Simulation summary

Within r²SCAN molecular dynamics, the recoil ejection of Ru from the surface of O-modified Ru(0001) (1.3 O nm⁻² added to the bare surface) (kick along the outward normal to the Ru atom, which has 9 Ru-Ru and 1 Ru-O bonds to the surface and lies 1.09 Å below the highest atom, 0.76 nm² cell at 0 K, one trajectory after a recoil of 9.393 eV) is found to have a rise of the Ru (at 131.2 fs) of 3.54 Å, a rise of the Ru (at 167.2 fs) of 4.03 Å and a rise of the Ru (at 209.2 fs) of 4.52 Å.